Computed values

B₂NP (P-6m2) was studied in GFN1-xTB (tight binding) (remark: doubtful: it relaxed to a cell whose proportions differ from the given one's by over 8%), where its elastic constant C44 equals 4.24 GPa and its Voigt-Reuss-Hill Poisson ratio ν_VRH equals 0.419.
Ge3Si3N8 (P-6) (+1% biaxial strain in the (0001) plane) was studied in PET-OMAD-S (machine-learned potential) (remark: without LO-TO splitting), where its highest-frequency Γ mode without LO–TO splitting equals 948 cm-1.
Within DFT (PBEsol), a sheet of SnS₂ (biaxial strain ε∥ = +3%) (remark: without LO-TO splitting) is found to have a highest-frequency Γ mode without LO–TO splitting of 338 cm-1.
Within MACE-MPA-0 (machine-learned potential), CuHg3 (Fm-3m) is found to have an average volume per atom of 21.2 Å3/atom.